Calculated properties

According to r2SCAN meta-GGA, the (111) cubic Bi3Ir3O11 surface [Pn-3] has a surface energy of 1.33 J/m2.